tetragonal CoAl₅ in P4/mmm was studied in DFT-PBEsol, where its lowest zone-center optical phonon frequency (negative if imaginary) equals 76.11 cm^-1.

dry ice (CO₂) was studied in rVV10, where its lowest zone-center optical phonon frequency (negative if imaginary) equals 73.05 cm^-1.

tetragonal Pd₉CuSn₂ in P4/mmm was studied in PET-OMat-S (machine-learned potential), where its lowest zone-center optical phonon frequency (negative if imaginary) equals 62.70 cm^-1.

Within PET-OMAD-S (machine-learned potential), hexagonal MgAl₂B₆ in P6/mmm is found to have a lowest zone-center optical phonon frequency (negative if imaginary) of 240.3 cm^-1.